Simulation summary

Crystal & Symmetry & Method & Bulk modulus [GPa] \\
\hline
K$_9$NaNi$_5$O$_{10}$ & I4 & r2SCAN+U & 35 \\
Pt3TiO8 & P-1 & r2SCAN+U & 108 \\
HfIn$_2$Pt$_{15}$Sn$_2$ & P4/mmm & DFT (r2SCAN) & 225 \\
Ge$_2$NbTa$_3$V$_6$ & P3m1 & DFT (r2SCAN) & 197 \\